Computed values

InAu2Sb (R-3m), (11-20) face, slab thickness = 8.3 Å by HISS → calculated bandgap 0.00 eV
ScCu5 (F-43m) by PBEsol → calculated bandgap 0.00 eV